Crystal & Space group & System & Functional & Remark & Result \\
\hline
aqueous oxidation of the Si-H bond of Si(SiH3)(CH3)(OH)-H (a cluster model of silicon with carbon) by peracetic acid & - & 3 extra explicit H2O, [etchant] = 1 M, multistep oxidation pathway & PBE0-D3(BJ)/SMD//B3LYP-D4 & this method missed its lab check; the change with temperature is unreliable; a lower path may exist & log10 of the Eyring rate constant per bond (s⁻¹) at 80 °C and 1 M etchant -4.0 \\
reaction TiI4(g) + SiH2Cl2(g) → Ti(SiHCl2)I3(g) + HI(g) & - & - & r2SCAN-D4//ωB97X-D3(BJ) & not checked against measurements & 298 K reaction enthalpy 164.4 kJ mol⁻¹ \\
RuO on B/Ru(0001) at an B precoverage of 23.6 atoms/nm² & - & lateral cell area: 1.02 nm² & r2SCAN+rVV10//rev-vdW-DF2 & the same calculation in rev-vdW-DF2 missed its lab check on clean surfaces; the surface itself rearranges; the layer has a lower arrangement that the search missed; the search may have missed a lower arrangement of the layer & E$_f$ [reference phases: Ru(s), H$_2$O(g), H$_2$(g)] -0.94 eV; adsorption energy difference from the bare surface (positive if weaker) -2.25 eV \\
orthorhombic Rh$_2$Si(012) & Pnma, #62 & outer planes as cut: Si/Rh/Rh/Rh2 at depths of 0.0/0.2/0.3/0.9 Å, axes: 5.5 × 3.9 × 7.4 Å & r2SCAN+rVV10//rev-vdW-DF2 & not checked against measurements & electron work function 4.84 eV \\
gas-phase dissociative ionization e⁻ + TiCl4(NCMe) → TiCl4 + MeCN⁺ + 2 e⁻ & - & NCMe: acetonitrile & ωB97M-V//ωB97X-D3(BJ) & not checked against measurements & E$_{th}$ (thermochemical, 0 K) 12.24 eV \\
tetragonal Hf$_2$Hg & I4/mmm, #139 & r²SCAN geometry & LAK + Boltzmann transport with a constant relaxation time & the same calculation in r2SCAN missed its lab check on Hall coefficients for a constant mean free path; the lattice has imaginary phonons at 295 K in one or more functionals; the mean Hall coefficient's sign depends on the scattering that is assumed & weak-field ordinary Hall coefficient at 295 K with the magnetic field along the a axis -1.63 ×10⁻¹⁰ m³/C; low-field ordinary R$_H$ (295 K, H ∥ c) 0.964 ×10⁻¹⁰ m³/C; low-field ordinary Hall constant at 295 K, averaged over field directions (positive if hole-like) -0.767 ×10⁻¹⁰ m³/C \\
low-cristobalite SiO$_2$(101) with 4.9 single silanol groups per square nanometre & - & reaction O-SiMe3* + SiH2(NEt2)2 → O-SiH2(NEt2)* + SiMe3(NEt2) (inhibitor's displacement; following O-H* + SiMe3(NMe2) → O-SiMe3* + HNMe2; the grafted Si is bonded to one O of the surface), lateral cell area of 1.63 nm² & HSE06-D3(BJ)//r2SCAN+rVV10 & not checked against measurements & precursor-state adsorption energy before reaction (negative = bound) -1.07 eV; reaction energy from separated reactants to separated products 0.01 eV; energy of reaction from isolated reactants to adsorbed products, before any product desorbs -0.63 eV; E$_{des}$ of the gaseous product 0.64 eV \\
baddeleyite-type hafnium dioxide & - & Ru$_{i}$ defect & r2SCAN with HSE06 band edges & a lower state may be missing & minimum stable charge state -2 e \\
a-InGaZnO$_4$ & - & In atom (with a share of the trapped electrons; neighbours O at 2.11, 2.16 and 2.34 Å; nearest metal Ga at 2.62 Å; 1.58 Å from the defect) at an O vacancy (charge 0; the missing O was bonded to 1 In, 1 Ga and 1 Zn; nearest metals In at 1.6 Å, Ga at 1.6 Å, Zn at 2.7 Å, Zn at 3.1 Å and Ga at 3.4 Å) & r²SCAN & not checked against measurements; a learned potential made the glass; with the core hole its sign may differ & In 1s XPS binding energy shift (initial-state approximation) referenced to the mean of all In sites in the defect-free film 0.28 eV; In 1s BE shift (initial state only, same atom, defective minus pristine) 0.17 eV \\
the reaction AlH2(Cp)* → AlH2* + (Cp)* on Al-terminated Al3Ta(110) & - & - & optB88-vdW//rev-vdW-DF2 & this method puts whole depositions too far uphill & ΔE$_r$ (each adsorbed species calculated separately) 0.67 eV \\
wurtzite AlN & P63mc & interstitial Ta, charge +5, no free-carrier scattering, 1e20 defects/cm³ & HSE06 (partly with r2SCAN force constants) + T-matrix and Boltzmann transport & the same calculation in r2SCAN missed its lab check on dopants that give free carriers; the defect's scattering is probably a little low & mode-averaged phonon-defect scattering rate at ν = 2 THz 17 ns⁻¹; mode-averaged phonon-defect scattering rate at ν = 3 THz 230 ns⁻¹; mode-averaged phonon-defect scattering rate at ν = 4 THz 180 ns⁻¹; mode-averaged phonon-defect scattering rate at ν = 6 THz 210 ns⁻¹; mode-averaged phonon-defect scattering rate at ν = 8 THz 290 ns⁻¹; mode-averaged phonon-defect scattering rate at ν = 12 THz 420 ns⁻¹ \\
Ga/Ta co-doped orthorhombic Pbcn Hf$_{0.5}$Zr$_{0.5}$O$_2$ with 12.5% Ga and 12.5% Ta on the cation sites & - & zero external stress, random alloy modelled by one Hf$_{12}$Zr$_{12}$Ga$_4$Ta$_4$O$_{64}$ SQS & HSE06 on r2SCAN+rVV10 geometries & not checked against measurements & energy above the polar orthorhombic phase (Pca2_1) -36.0 meV per formula unit \\